## PtPdSi2 [#225]
PBEsol results
lattice parameter a: 6.065 Å
mass per unit volume: 10.65 g/cm3
avg. NN distance r_NN: 2.626 Å
minimum nearest-neighbour distance for Pt: 2.626 Å